Calculated properties

Task: estimate the DFT-r2SCAN result for a Ga atom (neighbours O at 1.82, 1.85 and 1.93 Å; H at 1.55 Å; nearest metal In at 3.00 Å; 1.55 Å from the defect) at an O vacancy holding two H (charge 0; as two H on metals; the missing O was bonded to 2 Ga and 1 Zn; nearest metals Ga at 1.9 Å, Zn at 2.1 Å, Ga at 2.2 Å, In at 3.4 Å and Ga at 3.7 Å) in amorphous InGaZnO4 with a low mass density of 5.24 g cm⁻³ (remark: not checked against measurements; a learned potential made the glass; with the core hole its sign may differ).
Answer: Ga 1s binding energy shift without final-state effects, relative to the Ga average in the defect-free film 0.42 eV and initial-state contribution to the Ga 1s binding energy shift, referenced to the same atom with no defect present 0.12 eV